Computed values

With r2SCAN+rVV10, we obtain for tetragonal Br₂F₂HgK₂ (I4/mmm, tetragonal) a me* of 0.51 m_0. With r2SCAN+rVV10, we obtain for C24H26Cd2N4O10 (P-1) a me* of 7.90 m_0. Calculations on monoclinic C₃H₆CdO₆ (C2/c, monoclinic) with r2SCAN+rVV10 yield a me* of 2.30 m_0. Calculations on BaAm(PO4)2 (C2/c) with r2SCAN yield a me* of 5.40 m_0. With r2SCAN+rVV10, we obtain for trigonal CaCl₆KY (P3̄1c, trigonal) a me* of 4.50 m_0. Calculations on Li4FeAsO6 (C2) with r2SCAN+U yield a me* of 9.40 m_0. With r2SCAN, we obtain for hexagonal H₃MnRb (P6₃/mmc, hexagonal) a me* of 1.10 m_0. Calculations on orthorhombic AlCa₂ScSe₅ (Cmc2₁, orthorhombic) with r2SCAN yield a me* of 0.63 m_0.